TM predicts that Ba2OsN2 (I4/mmm) (remark: doubtful: the gap is so narrow that the bands may be crossed or inverted) has a calculated minimum direct energy gap of 0.129 eV. OFR2 predicts that CoMoIrRh (Pmmm) has a formation energy per atom of -0.14 eV atom⁻¹. r2SCAN+rVV10 gives KMn2Cl7 (Cmmm) (remark: not the ground state) a largest atomic spin magnetic moment of 3.717 μB. hybrid DFT (HSE06) gives ZrCu2Si (P63/mmc) a density of states within about 0.2 eV of the Fermi energy of 0.099 states/eV per atom. rev-vdW-DF2 gives Ga8Se5S3 (P3m1) (+1% biaxial strain in the (0001) plane) a calculated minimum direct energy gap of 0.705 eV. DFT (r2SCAN) predicts that Al4ZrGeO10 (Amm2) has a mass density of 4.271 g/cm3, an average nearest-neighbor distance of 1.853 angstrom, an a of 9.905 angstrom, a cell length b of 3.588 angstrom, a unit-cell parameter c of 9.447 angstrom and an average distance from the Ge site to its 6 nearest neighbors of 1.921 angstrom. mBEEF gives AuAg2Te2 (C2/m) (-2.4% biaxial strain in the (010) plane) a reflectance (589 nm) of 57.94 %, a refractive index at a wavelength of 589 nm of 2.912, a k at 589 nm of 3.520, a refractive index at a wavelength of 193 nm of 1.225 and a k at 193 nm of 1.826. MACE-MPA-0 (machine-learned potential) gives Ti3MoRh2 (P-3m1) a V/N of 15.1 Å^3/atom. DFT-PBEsol gives HfMoN2 (P-6m2) (-2.25% biaxial strain in the (10-10) plane) a V/N of 10.6 Å^3/atom. PET-OMAD-S (machine-learned potential) gives Mo4Se3 (R-3m) a second-order elastic constant C11 of 64.85 GPa, a second-order elastic constant C12 of 242.4 GPa, a second-order elastic constant C13 of 64.33 GPa, a second-order elastic constant C33 of 283.6 GPa and a second-order elastic constant C44 of -533.5 GPa. MS1 gives Co3Si (Pm-3m) (spins ferromagnetic) a density of states within about 0.4 eV of the Fermi energy of 0.475 states/eV per atom, a spin polarization near EF of -29.95 % and a largest atomic spin magnetic moment of 1.238 μB. DFT (LDA) predicts that MgZnGa (I4mm) (remark: doubtful: it includes the strain energy of another functional's geometry) has a formation energy per atom of -0.02 eV atom⁻¹. DFT (r2SCAN) gives MgZrPt4Ga2 (Amm2) (+2% biaxial strain in the (001) plane) a calculated bandgap of 0.00 eV. DFT (r2SCAN) predicts that ZrSn2 (P6422) has a formation energy per atom of -0.43 eV atom⁻¹. DFT (r2SCAN) gives Pb3F4Br2 (P-3m1) a formation energy per atom of -2.10 eV atom⁻¹. DFT (r2SCAN) predicts that InTe (Fm-3m) has a density of states within about 0.2 eV of the Fermi energy of 0.472 states/eV per atom and a mean Fermi velocity ⟨vF⟩ of 9.632 10⁵ m/s.